Calculated properties

r2SCAN+rVV10 run on FePt (001) (P4/mmm) with a PaIr3 (100) (Pm-3m) overlayer finished: W_sep = 6.16 J m⁻², shortest film–substrate distance = 2.61 Å, contact potential = 0.599 eV